PbLi₄Se₂I₂ [P4/mmm, no. 123] by DFT-PBEsol (remark: doubtful) → mean high-frequency relative permittivity 6.139, n∞ (orientational average) 2.478
ferroelectric lithium niobate by DFT-PBE → mean high-frequency relative permittivity 5.270, n∞ (orientational average) 2.296, birefringence n∥ − n⊥ relative to the optic axis -0.063; vs measured: electronic permittivity = 4.5 (single crystal, at 1060 nm, square of refractive index at 1.06 um), refractive index = 2.2 (at 1060 nm, 298 K), size of the birefringence = 0.09 (single crystal, at 589 nm)
TiGeO₄ [Cmmm, no. 65], ε_biax = -1% in the (100) plane by DFT-PBE (remark: doubtful) → mean high-frequency relative permittivity 5.948
Sb₂AlP₂As [P3m1, no. 156] by DFT-PBE (remark: doubtful) → mean high-frequency relative permittivity 11.40, n∞ (orientational average) 3.376
rock-salt magnesium oxide, at 5 GPa by DFT (r2SCAN) → mean high-frequency relative permittivity 2.975, n∞ (orientational average) 1.725, birefringence n∥ − n⊥ relative to the optic axis 0.000; vs measured: MgO (Fm-3m) at ambient pressure: electronic permittivity = 3.01 (295 K, from oscillator fit to reflectance, infrared reflectance), refractive index = 1.737 (polycrystal, at 587.6 nm, hot-pressed)
Ca2VN3 [C2/c] by DFT (r2SCAN) → mean high-frequency relative permittivity 6.359, n∞ (orientational average) 2.522
Cu2AlGaS4 [I-4], -2% biaxial strain in the (001) plane by DFT-PBE (remark: doubtful) → mean high-frequency relative permittivity 7.624, n∞ (orientational average) 2.761
hexagonal gallium nitride by PBE+D3 → mean high-frequency relative permittivity 5.969, n∞ (orientational average) 2.443; vs measured: electronic permittivity = 5.47 (from refractive index squared), refractive index = 2.33 (hexagonal, at 1240 nm, at 1 eV)
titanium dioxide (TiO₂) [Fd3̄m, no. 227], uniaxial strain ε = -1.6% along [001] by DFT-PBE → mean high-frequency relative permittivity 3.224, n∞ (orientational average) 1.796, birefringence n∥ − n⊥ relative to the optic axis -0.022; vs measured: unstrained TiO2 (phase not stated): refractive index = 2.584 (single crystal), size of the birefringence = 0.287 (single crystal); unstrained TiO2 (rutile, P42/mnm): electronic permittivity = 7 (single crystal, direction not clearly stated)
CdBaPF [P4/nmm, no. 129] by DFT-PBE (remark: doubtful) → mean high-frequency relative permittivity 7.178, n∞ (orientational average) 2.679
cesium silver indium chloride double perovskite [Fm3̄m, no. 225], uniaxial strain ε = +2% along [111] by DFT-PBEsol (remark: doubtful) → mean high-frequency relative permittivity 3.973, n∞ (orientational average) 1.993
SnSi₄C₅ [I4̄m2, no. 119], at 15 GPa by DFT-PBEsol (remark: doubtful) → mean high-frequency relative permittivity 7.394